Computed values

[PBEsol on rescaled r2SCAN geometries] hexagonal titanium (Ti) (P6_3/mmc, hexagonal), Ar–vacancy complex, p(Ar) = 1 bar, vacancies in thermal equilibrium, compound formation neglected (remark: not checked against measurements): log10 of the solubility in Ar atoms per host atom (100 °C) = -79.4, log10 of the solubility in Ar atoms per host atom (400 °C) = -46.3, log10 of the solubility in Ar atoms per host atom (800 °C) = -30.9
[PBEsol on rescaled r2SCAN geometries] tetragonal dititanium nitride (Ti2N) (P4_2/mnm, tetragonal), Ar in an interstitial position, at 1 bar Ar, assuming no compound formation (remark: not checked against measurements): log10 of the solubility in Ar atoms per host atom (100 °C) = -110.7, log10 of the solubility in Ar atoms per host atom (400 °C) = -64.4, log10 of the solubility in Ar atoms per host atom (800 °C) = -42.9